Simulation summary

At the vdW-DF-cx level, NbTa5C6 (P-3m1, trigonal) shows a density of electronic states g(E) within roughly 0.4 eV on either side of the Fermi level of 0.329 states/eV per atom. According to GGA-PBEsol, CdSnAsSb (Cm, monoclinic) has a density of electronic states g(E) within roughly 0.4 eV on either side of the Fermi level of 0.111 states/eV per atom.